Computed values

LDA (VWN) predicts that rhombohedral RhCo in R-3m has a net magnetic moment of 1.06 μB per atom. PBE gives rhombohedral NiFe(11-20) in R-3m (6.2 Å thick film) a net magnetic moment of 1.76 μB per atom. PBEsol predicts that a (111) surface slab of TiCo3 (roughly 8 Å in thickness, outermost Co sites occupied by Rh) (remark: doubtful) has a net magnetic moment of 0.18 μB per atom. PBE gives rhombohedral CdMnSe2 in R3m a net magnetic moment of 1.25 μB per atom. PBEsol predicts that tetragonal GdFe2Ge2(100) in I4/mmm (8.0 Å thick film) has a net magnetic moment of 1.95 μB per atom. HSE06 gives tetragonal CrTi3ZrN5(110) in I4mm (8.6 Å thick film) a net magnetic moment of 0.30 μB per atom. LDA gives the (111) surface of FeCo3 in Pm-3m (4.0 Å film) a net magnetic moment of 1.95 μB per atom. r²SCAN predicts that tetragonal VFe2Co in P4/mmm (remark: doubtful) has a net magnetic moment of 1.33 μB per atom.